At the r²SCAN+rVV10 level, AlSb(110) with a Cu$_{2}$GeSe$_{3}$(010) overlayer shows a work of separation of 0.81 J/m², a shortest distance across of 2.37 Å and an interface dipole of 0.55 eV.
At the r²SCAN+rVV10 level, Ba$_{3}$In$_{2}$O$_{6}$(001) with a Fe(100) overlayer (remark: this method failed a lab check: work of separation) shows a work of separation of 1.47 J/m².
At the r²SCAN+rVV10 level, CoAl(110) on a Si-terminated Mo$_{5}$Si$_{3}$(110) substrate shows a work of separation of 3.56 J/m², a work of adhesion (at most twice the metal's surface energy) of 3.56 J/m², a contact angle of 71 degrees and a spacing of 1.71 Å.
According to r²SCAN+rVV10, BeO(11$\bar{2}$0) with a hexagonal NbN(10$\bar{1}$0) overlayer (remark: this method failed a lab check: work of separation) has a work of separation of 0.38 J/m².
According to r²SCAN+rVV10, CuZn(110) on a LiYF$_{4}$(112) substrate (remark: this method failed a lab check: a work of adhesion's change between two substrates) has a work of separation of 0.39 J/m², a work of adhesion (at most twice the metal's surface energy) of 0.39 J/m² and a contact angle of 139 degrees.
According to r²SCAN+rVV10, Ta(110) on a Ti-terminated Ti$_{5}$Si$_{3}$(10$\bar{1}$1) substrate has a work of separation of 4.26 J/m², a work of adhesion (at most twice the metal's surface energy) of 4.26 J/m², a contact angle of 61 degrees and a spacing of 1.81 Å.
According to r²SCAN+rVV10, BaTi$_{2}$O$_{5}$(001) with an Au(111) overlayer (remark: this method failed a lab check: work of separation) has a work of separation of 0.45 J/m².
According to r²SCAN+rVV10, P3121 Te(10-10) on Fd-3m La2Hf2O7(110) has a work of separation of 0.30 J/m², a shortest distance across of 2.80 Å and an interface dipole of 0.12 eV.